DFT results

1. V_O with NH added, near the amorphous Al2O3/amorphous SiO2 interface, in the amorphous Al2O3, 1.2 Å away from interface 1: r2SCAN (remark: one site in one model; shallow levels aren't counted; the passivant doesn't stay bonded at the defect; a charge that is stable in HSE06 wasn't tried in r2SCAN) stable charge with the Fermi level at the VBM of amorphous Al2O3 2 e, stable charge with the Fermi level at the CBM of amorphous Al2O3 0.00 e